Computed values

Task: estimate the LAK with a full core hole on r²SCAN geometries result for an O atom (neighbours Ga at 1.93 Å (which has 4 O), In at 2.18 Å (6 O), In at 2.26 Å (4 O), In at 2.27 Å (6 O); 2.56 Å from the defect) at an O vacancy (charge 0; the missing O was bonded to 2 In and 1 Ga; nearest metals In at 1.5 Å, In at 1.8 Å, Ga at 2.2 Å, In at 3.6 Å and Ga at 3.7 Å) in amorphous phase of In-Ga-Zn-O with 3:2:1 cation stoichiometry (remark: such values missed their lab check; a learned potential made the glass; the structure isn't a minimum in HSE06).
Answer: shift of the onset of the O K-edge absorption (relative to the same atom without the defect) -0.68 eV and shift of the centroid of the O K-edge absorption (relative to the same atom without the defect) -0.12 eV

Q: What does r²SCAN with a full core hole give for an O atom (neighbours Ga at 1.84 Å (which has 5 O), Ga at 2.09 Å (6 O), In at 2.20 Å (5 O), Ga at 2.25 Å (4 O); 2.43 Å from the defect) at an O vacancy (charge 0; the missing O was bonded to 3 Ga; nearest metals Ga at 1.5 Å, Ga at 1.7 Å, Ga at 2.3 Å, Ga at 3.1 Å and Zn at 3.1 Å) in amorphous phase of In-Ga-Zn-O with 1:4:1 cation stoichiometry (remark: such values missed their lab check; a learned potential made the glass)?
A: The shift of the onset of the O K-edge absorption (relative to the same atom without the defect) is -0.15 eV and the shift of the centroid of the O K-edge absorption (relative to the same atom without the defect) is -0.08 eV.

Q: What does LAK with a full core hole on r²SCAN geometries give for an O atom (of a hydroxyl; neighbours Ga at 2.08 Å (which has 5 O), Ga at 2.13 Å (5 O), In at 2.20 Å (6 O); H at 1.000 Å; 1.0 Å from the defect) at interstitial H (charge +1; as a hydroxyl; nearest metals In at 2.5 Å, In at 2.5 Å, In at 2.7 Å, Ga at 2.7 Å and Ga at 2.7 Å) in a-InGaO (In:Ga = 1:2) (remark: such values missed their lab check; a learned potential made the glass)?
A: The shift of the onset of the O K-edge absorption (relative to the same atom without the defect) is 1.65 eV and the shift of the centroid of the O K-edge absorption (relative to the same atom without the defect) is 0.80 eV.

Q: What does LAK with a full core hole on r²SCAN geometries give for an O atom (neighbours Ga at 1.82 Å (which has 4 O), Zn at 1.86 Å (3 O), Zn at 1.88 Å (3 O); 3.32 Å from the defect) at an O vacancy (charge 0; the missing O was bonded to 1 In, 1 Ga and 1 Zn; nearest metals In at 1.7 Å, Ga at 1.7 Å, Zn at 2.4 Å, Ga at 3.0 Å and Zn at 3.7 Å) in underdense amorphous InGaZnO₄ of density 4.75 g/cm³ (remark: such values missed their lab check; a learned potential made the glass)?
A: The shift of the onset of the O K-edge absorption (relative to the same atom without the defect) is -0.02 eV and the shift of the centroid of the O K-edge absorption (relative to the same atom without the defect) is 0.13 eV.

Task: estimate the r²SCAN with half a core hole result for an O atom (neighbours Ga at 1.96 Å (which has 4 O), In at 2.22 Å (5 O), In at 2.27 Å (5 O), In at 2.30 Å (6 O); 2.42 Å from the defect) at an O vacancy (charge +2; the missing O was bonded to 4 In; nearest metals In at 2.2 Å, In at 2.4 Å, In at 2.6 Å, Ga at 2.7 Å and In at 2.8 Å) in amorphous phase of In-Ga-Zn-O with 2:3:1 cation stoichiometry (remark: such values missed their lab check; a learned potential made the glass).
Answer: shift of the onset of the O K-edge absorption (relative to the same atom without the defect) 0.09 eV and shift of the centroid of the O K-edge absorption (relative to the same atom without the defect) -0.09 eV

Q: What does r²SCAN with a full core hole give for an O atom (neighbours Zn at 2.08 Å (which has 4 O), In at 2.11 Å (4 O), In at 2.11 Å (5 O), In at 2.35 Å (6 O); 1.98 Å from the defect) at an O vacancy (charge +2; the missing O was bonded to 2 In and 2 Zn; nearest metals Zn at 2.1 Å, In at 2.3 Å, In at 2.3 Å, Zn at 2.4 Å and Zn at 3.5 Å) in amorphous phase of In-Ga-Zn-O with 2:1:3 cation stoichiometry (remark: such values missed their lab check; a learned potential made the glass)?
A: The shift of the onset of the O K-edge absorption (relative to the same atom without the defect) is -0.31 eV and the shift of the centroid of the O K-edge absorption (relative to the same atom without the defect) is -0.02 eV.